ZnBe(CN₂)₂ in Cm
functional: r2SCAN meta-GGA
net moment: 0.00 μB/atom

Hg3Te2O4F4 in P-1
functional: HSE06 hybrid DFT
net moment: 0.00 μB/atom

sodium beryllium antimonide (NaBeSb) in P6₃/mmc
functional: r²SCAN+rVV10
net moment: 0.00 μB/atom

intermetallic LiTi₂Co in Fm3̄m
functional: r2SCAN meta-GGA
net moment: 0.00 μB/atom